CH3O adsorbate on Mo(321) precovered with acetylacetonate (acac) at an areal density of 1.8 nm⁻², 1.67 nm² cell, acac: acetylacetonate by rev-vdW-DF2 (remark: the layer has a lower arrangement that the search missed) => net charge of the adsorbed species by Bader analysis -0.60 e, adsorbate-induced work function change -0.09 eV, ω_max of the adsorbate (harmonic) 2985 cm⁻¹